According to r2SCAN, LaMgRh(101) [Pnma, #62] has a non-dissociative CH4 adsorption energy with the r2SCAN functional of -0.21 eV.
At the r2SCAN level, Ir2TaZn(112) [I4/mmm, #139] shows a non-dissociative CH4 adsorption energy with the r2SCAN functional of -0.20 eV.
According to r2SCAN, the (101) surface of Hf2Al3 [Fdd2] has a non-dissociative CH4 adsorption energy with the r2SCAN functional of -0.29 eV.
According to r2SCAN, the (11-20) surface of Ba4RuO6 [R-3c] has a non-dissociative CH4 adsorption energy with the r2SCAN functional of -0.17 eV.
According to r2SCAN, ordered CdTe0.5Se0.5(110) [P-4m2, #115] has a non-dissociative CH4 adsorption energy with the r2SCAN functional of -0.08 eV.
At the r2SCAN level, the (100) surface of In3GaP4 [P-43m] shows a non-dissociative CH4 adsorption energy with the r2SCAN functional of -0.08 eV.
According to r2SCAN, rock-salt scandium(II) oxide(100) has a non-dissociative CH4 adsorption energy with the r2SCAN functional of -0.09 eV.
According to r2SCAN, Ge3NiPr(131) [Cmmm, #65] has a non-dissociative CH4 adsorption energy with the r2SCAN functional of -0.21 eV.
At the r2SCAN level, P2Pd2Zr(10-11) [P-3m1, #164] shows a non-dissociative CH4 adsorption energy with the r2SCAN functional of -0.11 eV.
According to r2SCAN, the (001) surface of Pd5AuBi2 [Pmma] has a non-dissociative CH4 adsorption energy with the r2SCAN functional of -0.10 eV.
According to r2SCAN, CsCl-type GdZn(110) has a non-dissociative CH4 adsorption energy with the r2SCAN functional of -0.14 eV.
According to r2SCAN, Ni6TeY12(110) [Im-3, #204] has a non-dissociative CH4 adsorption energy with the r2SCAN functional of -0.19 eV.
According to r2SCAN, ordered Hf0.2Zr0.8N(001) [I4/m, #87] has a non-dissociative CH4 adsorption energy with the r2SCAN functional of -0.15 eV.
According to r2SCAN, the (001) surface of SrCaGe [Pnma] has a non-dissociative CH4 adsorption energy with the r2SCAN functional of -0.13 eV.
According to r2SCAN, AlK6Na3Sb4(10-12) [P63/mmc, #194] has a non-dissociative CH4 adsorption energy with the r2SCAN functional of -0.12 eV.